Task: estimate the PBE result for NaLiBeCl4 in I-4.
Answer: cell volume per atom 25.8 Å^3/atom

Q: What does r2SCAN give for KCuZnF6 in R-3?
A: The calculated energy gap is 0.89 eV.

Measurements on CuSO4 (Pnma) find a formation enthalpy of -771.4 kJ/mol, or -1.333 eV/atom (chalcocyanite, 298.15 K).
Q: What does r2SCAN give for chalcocyanite (copper sulphate)?
A: The ΔH_f is -1.22 eV/atom.

Task: estimate the PBE result for CaSi(BO3)2 in Ibam.
Answer: ρ 2.62 g cm⁻³, energy relative to competing phases 83 meV atom⁻¹ and cohesive energy per atom 6.43 eV/atom